Calculated properties

baddeleyite (zirconium oxide), Ge replacing Zr neighboring Ti replacing Zr (Ge(Zr)–Ti(Zr)), most favourable atomic arrangement for each defect charge by hybrid DFT (HSE06) (remark: not checked against measurements) => relaxation volume at charge -2, Fermi level at the top of the valence band 3.8 Å3, defect relaxation volume in charge state -2 at EF = E_CBM 5.0 Å3, rate of change of the formation energy with equibiaxial tensile strain in (001), charge -2, Fermi level at the top of the valence band -82 meV/%, strain coefficient of the formation energy for uniaxial stress along [100], tension positive, charge state q = -2, EF = VBM -100 meV/%
gas-phase conversion of RuO(OH)2F2 to RuO(OH)3F via protonolysis by H2O with release of HF by ωB97X-D3(BJ) => Ru-O bond length in the first product (bond formed by the reaction) 1.86 Å, Ru–O Mayer bond order in the first product (new bond) 0.96, Hirshfeld charge of Ru in the first product 0.92 e, distance between the newly bonded H and F atoms in the second product 0.93 Å, Mayer bond index for the H-F bond formed in the second product 0.97
alpha-aluminium oxide [R-3c, no. 167], Fe in an interstitial position (Fe(i)), net spin moment: 1 μB for charge -1, 2 μB for charge -2 by HISS (remark: one charge is never the lowest (negative U); the spin is unsure; a lower electronic state was found; such values missed their lab check) => vertical optical transition energy for electron ionization at q = -2 3.30 eV, vertical emission energy for radiative capture of a hole by the defect in charge state -2 6.15 eV
the reaction HCO* → CO* + H* on Ir(100) by harmonic transition-state theory on RPBE//rev-vdW-DF2 (remark: the saddle is mainly another motion than the bond's breaking) => decadic logarithm of the forward rate coefficient in s⁻¹ at 200 °C 10.3, decadic logarithm of the forward rate coefficient in s⁻¹ at 300 °C 11.0, decadic logarithm of the forward rate coefficient in s⁻¹ at 400 °C 11.5, 300 °C reverse rate constant per site at unit coverages, log10(k/s⁻¹) -1.8
GaN(0001), with three F for every four top Ga atoms, after adsorbing 1.9 HF per nm², 1.05 nm² cell by RPBE//r2SCAN+rVV10 (remark: a rebuilt layer, which a real surface needn't reach; the polar slab has an unscreened field) => change in the vacuum level from the unmodified surface, with potentials aligned deep in the slab -0.73 eV
vapour-phase abstraction Al(CH3CH(CH3)O)(CH3)2 + F → Al(CH3CH(CH2)O)(CH3)2 + HF by ωB97X-D3(BJ) => change in entropy from reactants to products at 298 K and 1 bar 15.4 J/(mol K), ZPE correction to ΔH_rxn -14.6 kJ/mol
zinc-blende Si0.5Ge0.5, Ta replacing Si (Ta(Si)), an ordered alloy, charge 0, spin 1/2, about D2d symmetry, nucleus: Ta with 4 Ge at 2.53 Å, part of the defect and with the most spin by PBEsol on HSE06 geometries (remark: transition-metal guests' couplings missed their lab check; much of the isotropic part may be the PAW potential's error; the PAW potential made test molecules' isotropic parts too large; the orbital term is left out, and may be large; the isotropic part lacks core polarization) => isotropic hyperfine coupling constant of ¹⁸¹Ta -29.9 MHz
acid–base equilibrium [Co(C3H4N2)2(H2O)4]²⁺ ⇌ H⁺ + [Co(C3H4N2)2(OH)(H2O)3]⁺ in aqueous medium, ligand, in any protonation state: pyrazole by ωB97M-V/SMD//B3LYP-D4 with no outer waters and a literature proton hydration energy (remark: this method missed its lab check; the method's mean absolute error on like measurements is 4.1 log units) => pK_a at 25 °C 8.9, ΔG° of reaction at 25 °C 51.0 kJ/mol
Pt [Fm-3m], Cr on Pt's site at the top of the slip by 1/6[11-2] on (111) by RPBE on r2SCAN geometries (remark: not checked against measurements) => segregation energy at the site closest to the fault plane (negative = bound) 0.053 eV, minimum segregation energy among sites near the fault, negative if attractive -0.027 eV
bare 4H-SiC(11-20), etch step SF6(g) → 4 F (each on 1 Si) + SF2 (on 1 C) (SF6 breaking its S-F bond), 1.07 nm² cell by r2SCAN+rVV10 (remark: not checked against measurements) => ΔE_ads before reaction (negative if bound) -0.30 eV
fluorinated β-Ga2O3(010), with 11.6 F per nm², ligand transfer F* + SiH4 → H* + SiH3F, which hands H to a top Ga atom (originally bonded to 3 F and 2 O), 1.37 nm² cell by HSE06-D3(BJ)//r2SCAN+rVV10 (remark: not checked against measurements; the surface is metastable, as it has a lower form) => ΔE_ads before reaction (negative if bound) -0.62 eV, ΔE (separated reactants → separated products) -0.32 eV, energy of reaction from the isolated reactants to the adsorbed products, without desorption -1.08 eV, ΔE_des of the gaseous product 0.76 eV
amorphous In-Ga-Zn oxide (In:Ga:Zn = 2:1:3), O atom (bonded to 1 In and 3 Zn at 1.94 to 2.13 Å), defect-free, quenched sample 6 by r2SCAN with semicore states (remark: such values missed their lab check; a learned potential made the glass) => C_Q(¹⁷O) 1.50 MHz
baddeleyite-type hafnium dioxide, Mg replacing Hf neighboring W replacing Hf (Mg(Hf)–W(Hf)), most favourable atomic arrangement for each defect charge by hybrid DFT (HSE06) (remark: the supercell may bias an open shell's anisotropy; not checked against measurements) => variation in defect formation energy with Fermi level at the top of the valence band, charge state -1, isotropic volume change of -1.5% -74 meV, variation in defect formation energy with Fermi level at the top of the valence band, charge state -1, isotropic volume change of +1.5% 90 meV, E_form(ε_biax = -2%) − E_form(ε_biax = 0), (001) plane, q = -1, EF = EV -166 meV, E_form(ε_biax = +2%) − E_form(ε_biax = 0), (001) plane, q = -1, EF = EV 126 meV, formation energy change ΔE_form at the VBM for defect charge -1 (uniaxial stress ∥ [100], -1% strain) 9 meV, formation energy change ΔE_form at the VBM for defect charge -1 (uniaxial stress ∥ [100], +1% strain) -6 meV
amorphous In-Zn-O with In:Zn = 2:1, O atom (bonded to 3 In; to 4 In without the defect; 2.74 Å from the defect) at an O vacancy (charge 0; the missing O was bonded to 3 In; nearest metals In at 1.3 Å, In at 1.7 Å, In at 3.4 Å, Zn at 3.5 Å and In at 3.5 Å) by DFT (r2SCAN) (remark: not checked against measurements; a learned potential made the glass; the structure isn't a minimum in HSE06; it may ionize in a larger cell; includes a lasting rearrangement of the glass; with the core hole its sign may differ) => initial-state chemical shift of the O 1s binding energy from its mean in the defect-free film -0.60 eV, initial-state O 1s core-level binding energy shift relative to the same atom in the defect-free structure -0.38 eV
near-interface N vacancy with incorporated F in the Si2N2O/Si(001) stack, in the silicon, 0.2 Å away from interface 1 by DFT (r2SCAN) (remark: one site in one model; not checked against measurements) => Eb(F) at constant q = 0 (vs. free F atom, Eb > 0 means bound) 5.21 eV, Eb(F) at constant q = -1 (vs. free F atom, Eb > 0 means bound) 4.28 eV, energy required to remove F as a free atom with EF at the center of the Si bandgap 5.21 eV, binding energy Eb with respect to a free F atom (EF at the Si CBM, Eb > 0 if bound) 4.98 eV
Sn at the Cu(111)/Mo(110) coincidence interface, A = 1.11 nm² per solute, coincidence lattice of 10:8 surface meshes, azimuthal rotation 5.3°, Mo strained by 0.3% and -1.7% by DFT (PBEsol) (remark: not checked against measurements; an idealized interface, with no sites tried inside the Mo) => impurity segregation energy from substitutional solution in bulk copper, energetically most favourable site (negative if bound) -0.36 eV